Simulation summary

According to r2SCAN+U, cubic LiCoCr4O8 (space group F-43m) has a ΔH_f of -2.19 eV per atom.
At the r2SCAN+rVV10 level, tetragonal CsCl2 (space group I4/mmm) shows a ΔH_f of -1.64 eV per atom.
At the GGA-PBE level, cubic VMnRh2 (space group Fm-3m) shows a ΔH_f of -0.22 eV per atom.
According to r2SCAN+rVV10, trigonal LuAl3Se6 (space group P-31m) has a ΔH_f of -1.23 eV per atom.
According to r2SCAN+U+rVV10, orthorhombic RbNaMn2O4 (space group Pmmn) has a ΔH_f of -1.94 eV per atom.
At the GGA-PBE level, orthorhombic AgBaNdTe3 (space group Cmcm) shows a ΔH_f of -1.29 eV per atom.
According to r²SCAN, hexagonal V2SiB2 (space group P63/mmc) has a ΔH_f of -0.67 eV per atom.
At the GGA-PBEsol level, rhombohedral Sc2Ti3CH2 (space group R-3m) shows a ΔH_f of -0.44 eV per atom.
According to HSEsol, orthorhombic NaLiBa2P2 (space group Ibam) has a ΔH_f of -0.95 eV per atom.
At the r²SCAN level, Tl2SrCr2O8 (space group R-3m) shows a ΔH_f of -2.01 eV per atom.
At the r²SCAN level, rhombohedral Y3Au2 (space group R-3) shows a ΔH_f of -0.77 eV per atom.
According to r²SCAN, rhombohedral HgTa2O6 (space group R32) has a ΔH_f of -2.46 eV per atom.